Calculated properties

| compound | symmetry | system | functional | remark | number of unpaired electrons per defect of charge +2 | number of unpaired electrons per defect of charge +1 | number of unpaired electrons per defect of charge 0 |
|---|---|---|---|---|---|---|---|
| rubidium tetrabromoaurate | P2₁/c | Auᵢ center | r²SCAN+rVV10 with HSE06 band edges | further charges may be stable | 1 | 0.00 | 1 |